First-principles data

[HSE06 on r²SCAN geometries] amorphous In-Ga-Zn-O (In:Ga:Zn = 1:1:2), O atom (bonded to 2 In and 1 Ga; 3.05 Å from the defect) at interstitial H (charge -1; as H on metal; nearest metals Ga at 1.7 Å, In at 1.9 Å, Zn at 2.7 Å, In at 3.1 Å and Zn at 3.2 Å) (remark: such values missed their lab check; a learned potential made the glass; usually not the lowest form at this charge): ¹⁷O C_Q = 4.33 MHz
[RPBE//rev-vdW-DF2] the reaction (Cp)* → cyclo[CCHCHCHCH]* + H* on Si-terminated tetragonal MoSi2(112) (remark: the surface itself rearranges): ETS − EIS, with the adsorbed reactant as initial state = 1.42 eV
[LC-ωPBE-D3(BJ)/SMD//B3LYP-D4] aqueous oxidation of the Si-Si bond of Si(SiH3)(CH3)(OH)-SiH3 (a cluster model of silicon with carbon) by peracetic acid, 3 further explicit waters, etchant at 1 mol/L, multistep oxidation (remark: this method missed its lab check): free energy of the pre-reaction complex with respect to the isolated reactants at 25 °C = 21.8 kJ mol⁻¹, free energy of the Si–O bond-forming transition state TS1 relative to the isolated reactants at 25 °C = 105.5 kJ mol⁻¹, Gibbs energy of the addition intermediate at 25 °C measured from the isolated reactants = 51.3 kJ mol⁻¹, free energy of the second transition state (Si–O bond forming, Si–Si and O–O bonds breaking, hydrogen transfer) with respect to the isolated reactants at 25 °C = 103.0 kJ mol⁻¹, G(product complex) − G(separated reactants) at 25 °C = -513.0 kJ mol⁻¹
[HSE06-D3(BJ)//r²SCAN+rVV10] OH-terminated amorphous SiO₂ (4.1 OH nm⁻²), bis(ethylcyclopentadienyl)ruthenium adsorbed on a full inhibitor layer of (diethylamino)trimethylsilane (bound by SiMe3(NEt2) + H* → SiC3H9* + C4H11N; 2.8 per nm²), less one molecule per cell,, 1.45 nm² cell (remark: not checked against measurements; one patch of a glass that a learned potential made; the slab has a lower form): energy change on adsorption of the intact molecule (negative if bound) = -0.92 eV
[ωB97M-V//ωB97X-D3(BJ)] gaseous Y(MeCp), name: (methylcyclopentadienyl)yttrium (remark: a ground state's spin is unsure): energy of the relaxed cation relative to the cation at the neutral geometry = -0.05 eV, energy of the optimised anion relative to the vertically formed anion = -0.02 eV
[harmonic transition-state theory on r²SCAN+rVV10//rev-vdW-DF2] CH₃C* dissociation to CH₂C* + H* over Si-terminated TiSi(210) (lattice constants b < c < a) (remark: the same calculation in rev-vdW-DF2 missed its lab check on barriers): log10 of the rate constant of the forward reaction in s⁻¹ at 200 °C = 7.1, log10 of the rate constant of the forward reaction in s⁻¹ at 300 °C = 8.1, log10 of the rate constant of the forward reaction in s⁻¹ at 400 °C = 8.9, lg(k_rev/s⁻¹) at 300 °C, site-normalised, unit coverages = 10.5
[HSE06 (relaxed in HSE06)] H interstitial in amorphous In-Ga-O (In:Ga = 3:1), 180-atom sample no. 5, Fermi level at the conduction band minimum, against ½H2 (remark: a learned potential made the glass; the activation energy is too high, to judge by measurements; the highest saddle's energy is only estimated): E_f + Em (lowest formation energy, long-range migration barrier), q = +1 = 0.15 eV
[harmonic transition-state theory on RPBE//rev-vdW-DF2] reaction Rh(acac)(cod)* → Rh(cod)* + acac* on Rh(111) precovered with 5.7 NH per nm², 1.57 nm² cell, acac: acetylacetonate, cod: 1,5-cyclooctadiene (remark: may be too fast, as any rise to the separated fragments isn't counted): log10 of the reactive uptake coefficient at 300 °C, excluding site blocking by the layer = -35.4
[rev-vdW-DF2] layer of adsorbed N(CH₃)₂ on the Si-terminated IrSi(011) slab (axes labelled so that b < a < c), 1.57 nm² cell (remark: not checked against measurements): integral formation energy per adsorbate at 0.6 nm⁻² coverage, vs. CH₄(g), NH₃(g) and H₂(g) = 0.75 eV, integral formation energy per adsorbate at 1.3 nm⁻² coverage, vs. CH₄(g), NH₃(g) and H₂(g) = 0.75 eV, integral formation energy per adsorbate at 1.9 nm⁻² coverage, vs. CH₄(g), NH₃(g) and H₂(g) = 0.74 eV, integral formation energy per adsorbate at 2.5 nm⁻² coverage, vs. CH₄(g), NH₃(g) and H₂(g) = 0.73 eV, integral formation energy per adsorbate at 3.2 nm⁻² coverage, vs. CH₄(g), NH₃(g) and H₂(g) = 0.75 eV, integral formation energy per adsorbate at 3.8 nm⁻² coverage, vs. CH₄(g), NH₃(g) and H₂(g) = 0.77 eV
[HSE06-D3//r²SCAN+rVV10] RuO₄ on Si(100)-(2×1) with each dimer atom capped by a single Cl, coverage 0.85 per nm², intact (remark: not checked against measurements; at best metastable, as a reacted form is lower in r2SCAN+rVV10; a bond of the surface opens): Ead (negative values indicate attraction to the surface) = -2.45 eV
[rev-vdW-DF2] the reaction SiFN(CH3)2* → N(CH3)2* + SiF* on Ru/Si-terminated CsCl-type RuSi(110) (remark: this method missed its lab check): ETS − EIS, with the adsorbed reactant as initial state = 1.07 eV
[r2SCAN meta-GGA] amorphous InGaZnO4 (cooled at 3 K/ps), Zn atom (bonded to 4 O at 1.86 to 2.08 Å), defect-free, quenched sample 3 (remark: such values missed their lab check; a learned potential made the glass; the sign means little, as η is near 1): ⁶⁷Zn quadrupole coupling constant (C_Q) = 31.6 MHz, asymmetry parameter η of the electric field gradient tensor = 0.93
[HSE06 on r²SCAN geometries] SiC (space group No. 186), stacking fault with Zhdanov notation (2,3) on (0001), 6H polytype, Zhdanov numbers counted towards the Si face: −eΔφ across the fault, going toward the cation face (φ = electrostatic potential) = 0.045 eV
[B2GP-PLYP-D3(BJ)//ωB97X-D3(BJ)] gaseous Ru(dmpd), name: (2,4-dimethylpentadienyl)ruthenium: quartet–doublet electronic energy gap (EQ − ED) = 0.46 eV
[rev-vdW-DF2] reaction Ru(acac)(CO)2* → Ru(acac)(CO)* + CO* on Ru(10-11), acac: acetylacetonate (remark: this method puts whole depositions too far uphill): energy change of the surface reaction, each species adsorbed on its own = -0.48 eV
[r²SCAN+rVV10] N₂O/Mo(110), clean surface, coverage 0.89 per nm², intact (remark: this method missed its lab check; a lower site may have been missed; at best metastable, as a reacted form is lower in r2SCAN+rVV10): Ead (negative values indicate attraction to the surface) = -2.88 eV
[ωB97M-V without VV10//ωB97X-D3(BJ)] gaseous AlCl(NH2), name: amidochloroaluminium (remark: not checked against measurements): α_iso (static, electronic) = 8.62 Å^3
[r²SCAN ΔSCF on r²SCAN+rVV10 geometries] Ir(111), with a quarter layer of O in fcc hollows (2×2), surface Ir atom (bonded to 9 Ir, and to S of the adsorbate; 1.2 Å below the adsorbate-free surface's top heavy atom) beside adsorbed atomic S, coverage 0.98 per nm²: Ir 4f7/2 core-electron binding energy (CEBE) from EF on a scale anchored to one measured line = 60.44 eV, XPS chemical shift of Ir 4f7/2 from the substrate component = -0.37 eV, Ir 4f7/2 CLS in the initial-state approximation, relative to the substrate peak = -0.47 eV, final-state component of the Ir 4f7/2 CLS (referenced to the substrate line) = 0.10 eV
[DFT (PBEsol)] wurtzite ZnS with Ca on 16.7% of the cation sites, stress-free, one quasi-random Zn40Ca8S48 cell (remark: not checked against measurements): piezoelectrically stiffened longitudinal sound velocity along the c axis = 4.93 km s⁻¹
[r²SCAN + spin-orbit coupling] Ta₃B₂ (space group No. 127), r2SCAN structure: G/A (ballistic) across (001) = 0.609 ×10¹⁵ S/m², G/A (ballistic) across (100) = 0.436 ×10¹⁵ S/m², G/A (ballistic) across (110) = 0.428 ×10¹⁵ S/m², G/A (ballistic) across (101) = 0.557 ×10¹⁵ S/m², G/A (ballistic) across (111) = 0.527 ×10¹⁵ S/m²
[r²SCAN+rVV10] polar orthorhombic (Pca21) HfO2 with Be on 3.12% of the cation sites and compensating vacancies on 1.56% of the O sites, stress-free, one quasi-random Hf31BeO63 cell, uniform polarization reversal through the tetragonal structure (remark: this method missed its lab check; the tetragonal structure is distorted; real films switch at far lower fields): intrinsic Ec from the steepest slope of the path (forward) = 15.1 MV/cm, intrinsic coercive field from the maximum slope of the switching path, backward = 13.9 MV/cm
[r²SCAN+rVV10] bare TiN(100), reaction PhNMe2 → C8H10N* + H* (by C-H scission, on the surface's metal atoms; PhNMe2 = N,N-dimethylaniline), 1.16 nm² cell (remark: not checked against measurements): reaction energy to the adsorbed products relative to the separated reactants (annealed surface) = -0.55 eV
[r²SCAN+rVV10] SiMe3(NEt2) adsorbed on amorphous Si3N4 with 4.3 NH2 and 4.3 NH per nm², coverage 0.86 per nm², intact (remark: one small patch, and a learned potential made the glass; the surface is metastable, as it has a lower form): closest H···N hydrogen-bonding contact, surface N-H as donor = 2.24 Å, largest-magnitude change in Si-N bond length on adsorption (signed) = 0.029 Å, largest-magnitude change in C-N bond length on adsorption (signed) = 0.015 Å
[TASK] As dangling bond (backed by one As, one Ga and one In) with added F near the interface of Al2O3 on As-terminated In0.5Ga0.5As(001), 0.9 Å into the In0.5Ga0.5As from interface 1, the upper As-terminated (001) face of In0.5Ga0.5As against Al2O3 (remark: one site in one model; one charge is only metastable; a lower structure may be missing; the passivant doesn't stay bonded at the defect; the defect moves or rebonds away from this site; the same calculation in HSE06 missed its lab check): (0/-1) charge transition level above the VBM of In₀.₅Ga₀.₅As = -0.43 eV
[r²SCAN-D4//ωB97X-D3(BJ)] unimolecular decomposition of ReO₂Cl(g) to ReOCl(g) and O(g) (remark: not checked against measurements): ΔE_diss(0 K) = 7.01 eV
[r²SCAN+rVV10] wurtzite Al₀.₆₇Sc₀.₃₃N alloyed with Gd at 8.33% of the cation sites, stress-free, one quasi-random Al28Sc16Gd4N48 cell (remark: this method missed its lab check): ordinary component of the high-frequency dielectric tensor, E ⊥ c = 5.28, ε∞ parallel to c = 5.46
[CCSD(T)//PBE0-D3(BJ)] gas-phase reaction SeHEt → SeH2 + C2H4 (remark: not checked against measurements): enthalpy of reaction at 298 K = 84.1 kJ mol⁻¹
[ωB97M-V/C-PCM//B3LYP-D4] aqueous Si(OH)F₂-F + OH⁻ reaction (Si-F bond broken), 3 further explicit waters, etchant at 1 mol/L, an alternative to the lowest path found, associative path (remark: this method missed its lab check): Gibbs free energy barrier at 25 °C (largest rise from the reactants or any preceding minimum) = 48.9 kJ mol⁻¹
[rev-vdW-DF2] reaction Cu(hfac)* → Cu(CF3C(O)CC(CF3)O)* + H* on Al-terminated θ-CuAl2(001), hfac: hexafluoroacetylacetonate (remark: the barrier may be too low, as DFT didn't follow the whole path): r(C···H) of the scissile bond in the transition structure = 1.93 Å, ν‡ (magnitude of the imaginary frequency, fixed slab) = 774 cm^-1, q_ads(TS), net Bader charge = -3.48 e, ΔZPE‡ (forward) = -0.19 eV
[r²SCAN-D4//ωB97X-D3(BJ)] gas-phase dissociative ionization e⁻ + SiEt(NMe2)2 → Si(NMe2)2 + C2H5⁺ + 2 e⁻ (remark: not checked against measurements): thermodynamic threshold energy at 0 K = 9.89 eV
[rev-vdW-DF2] dissociation step *Ir(PF₃)₂ → *Ir(PF₃) + *PF₃ on the (110) facet of IrAl terminated by both Al and Ir (remark: this method missed its lab check; an earlier saddle may be higher): ETS − EIS, with the adsorbed reactant as initial state = 1.24 eV
[r²SCAN+rVV10] W(110) with 0.9 F per nm² on its terrace, etch step *WF2 + *F → WF3(g) (the W is an adatom, and takes F from the terrace), 1.13 nm² cell (remark: the open-shell product is less sure): ZPE correction to the reaction energy toward the non-interacting products = -0.03 eV